| Crystal | Symmetry | Method | Result |
|---|---|---|---|
| BaPo | Fm-3m | r²SCAN+rVV10 | calculated minimum vertical band gap in the presence of SOC 1.50 eV |
| Sr3Pd | Pnma | r2SCAN | mean Bader effective charge QB of Sr 0.83 e; mean Bader effective charge QB of Pd -2.50 e |
| Sb2Se3 | C2/m | r²SCAN+rVV10 shifted to the HSE06 gap | calculated optical absorption onset relative to Eg 0.20 eV; direct optical absorption onset E_onset at 10 μm⁻¹ 1.46 eV; direct optical absorption coefficient α at λ = 589 nm 39 per μm; maximum theoretical PV efficiency for a 0.5-micrometer-thick absorber (direct absorption only) 23.7 % |
| S8V5 | C2/m | HSE06 | calculated smallest valence-to-conduction band separation at the same k-point 1.14 eV |